Simulation summary

transition-state theory on r2SCAN+rVV10 (no better than guessing on published processes) predicts that the initial uptake of bis(ethylcyclopentadienyl)ruthenium after the inhibitor 3-hexyne (100 Pa; a layer with a one-molecule gap in each cell wherever it stays) on pristine Ru(0001) compared to a-Ta2O5 with a surface OH density of 4.7 per nm² (P_prec = 10 Pa) (remark: this method missed its lab check on sticking probabilities; first steps on ideal surfaces, not a film's selectivity; one patch of a glass that a learned potential made; the limits are for a further step that takes 1 s or no time; the slab has a lower form; this approach missed its lab check on selectivity; uptake on Ru(0001) is rough) has a lower bound on the base-10 logarithm of the uptake rate on Ru(0001) relative to Ta2O5 at 150 °C of -4.3 and an upper limit of log10(R_Ru(0001)/R_Ta2O5) for uptake at 150 °C of 5.9.